DFT results

compound & space group & system & theory & remark & highest-frequency Γ mode without LO–TO splitting [cm-1] \\
\hline
ordered Sn$_{0.5}$Ge$_{0.5}$O$_2$ & Cmmm, no. 65 & - & LDA & without LO-TO splitting & 792 \\
PdNi$_5$ & Cmmm, no. 65 & - & EAM (force field) & without LO-TO splitting & 293 \\
Cu$_2$CdSiS$_2$Te$_2$ & C2, no. 5 & +2% uniaxial strain along [001] & PBEsol & without LO-TO splitting & 456 \\
ScAs$_3$Te$_6$ & R3m, no. 160 & - & PET-OMAD-S+D3(BJ) (machine-learned potential) & without LO-TO splitting & 263 \\